1. the bcc W(110) / one sheet of h-BN / bcc W(110) junction, listed from the bottom up, matched at 7:9:7 surface cells, strained by up to 1.6%, each crystal's close-packed rows turned from the last one's by 6° then 6°, taking the sheet's zigzag rows: rev-vdW-DF2 (remark: the same calculation in r2SCAN missed its lab check; an idealized interface; a layer is distorted or partly rebuilt) work of adhesion (between the lower W and the h-BN) 1.28 J/m²
2. the L10 TiAl(101) / 7 atomic planes of N-terminated rock-salt TiN(111) / L10 TiAl(101) junction, listed from the bottom up, matched at 2:4:2 surface cells, strained by up to 4%, close-packed rows parallel, the two leads aligned: PBEsol (remark: the same calculation in r2SCAN missed its lab check; an idealized interface) work of adhesion (between the TiN and the upper TiAl) 6.67 J/m²
3. hcp Ru(0001) / L12 Zr3Al(111) junction, written bottom/top, 16:3 surface unit cells matched, mismatch strain up to 0.4%, each crystal twisted by 30° from the previous one (close-packed rows): r²SCAN (remark: this method missed its lab check; an idealized interface) work of adhesion (between the lower Ru and the upper Zr3Al) 4.34 J/m²
4. N-terminated rock-salt TaN(111) / MnP-type NiSi(010) junction, written bottom/top, 10:3 surface unit cells matched, mismatch strain up to 1.7%, each crystal twisted by 7° from the previous one (close-packed rows): RPBE (remark: the same calculation in r2SCAN missed its lab check; an idealized interface; a layer is distorted or partly rebuilt; counted to the lower form of the bare face) work of adhesion (between the lower TaN and the upper NiSi) 1.01 J/m²